Simulation summary

According to HSE06, InGa2AlSb2As2 (Cm) has an electron band mass of 0.06 m0.
At the r²SCAN+rVV10 level, tetragonal FePd2Cu intermetallic (P4/mmm, tetragonal) (+0.75% uniaxial strain along [001]) shows a mean density of states in a window of roughly ±0.2 eV centred on EF of 0.560 states/eV per atom, a ⟨vF⟩ of 5.182 10⁵ m/s, a spin polarization ratio near the Fermi energy of -54.61 %, a largest local magnetic moment (spin contribution) of 3.344 μB, a strain energy of 0.105 meV/atom and a stress along the uniaxial loading direction (positive for tension) of 0.437 GPa.